First-principles data

crystal  symmetry  functional  remark  magnetic moment [μ_B/atom]
Sc₂YNdO₆  P2₁/m  r2SCAN  4f moments left out  0.00
In₂ZnGeN₄  R3m  r2SCAN  -  0.00
Ca₂OSe  R3̄m  r2SCAN  -  0.00
MnFeO₅P  C2/c  r²SCAN+U  -  0.00
AgErSrSi₃  Fmmm  r2SCAN  4f moments left out  0.00
Co₂Fe₃Si₂  P4̄m2  r2SCAN  -  1.15
K3LiGe4  Pnma  HSE06  -  0.00
Mg₂OF₂  R3̄m  r²SCAN+rVV10  -  0.00
Os₂MnB₂  P3̄m1  r2SCAN  -  0.00
Zr3Co3GaSi2  P-62m  r2SCAN  -  0.00
ZnSiO₃ (zinc metasilicate)  I4̄m2  r2SCAN  -  0.00
Sn₂AuNb  I4/mmm  r2SCAN  -  0.00